Computed values

Y2NiAl4Si2 [I4/mmm, tetragonal]; rMS-RPBEl; average volume per atom: 18 Å^3/atom
argyrodite-type Li6PSe5Cl; HSE; ρ_calc: 2.691 g/cm^3; mean nearest-neighbour distance: 2.444 Å; lattice parameter a: 10.75 Å; mean first-shell distance ⟨R⟩ for the Se site: 2.334 Å
MnRhNiGa [Pmmm, orthorhombic]; r²SCAN; average volume per atom: 13 Å^3/atom
Ni4CoSn [C2/m, monoclinic]; v2-sregTM; near-Fermi-level density of states (DOS, window half-width ≈ 0.2 eV): 0.853 states/eV per atom; spin polarization near EF: -48.30 %; largest atomic spin magnetic moment: 1.567 Bohr magnetons